{"compound": "GaO3Ti", "space_group": "#161", "method": "DFT (PBEsol)", "electronic DOS in a window of about ±0.2 eV centered on the Fermi energy [states/eV per atom]": 0.567, "near-E_F spin polarization [%]": 96.58, "largest local magnetic moment (spin contribution) [μ_B]": 0.842}